DFT results

Calculations on an O vacancy with 2 H atoms added near the interface between amorphous SiO2 and β-Ga2O3(-201) (1.0 Å from interface 1 on the β-Ga2O3 side) with DFT (r2SCAN) (remark: one site in one model; the passivant doesn't stay bonded at the defect; includes a wider rearrangement of the stack; not checked against measurements) yield a binding energy (positive if bound) relative to 2 separate atoms of interstitial H 5.9 Å into the amorphous SiO2 (Fermi level at the VBM of β-Ga2O3) of -0.16 eV.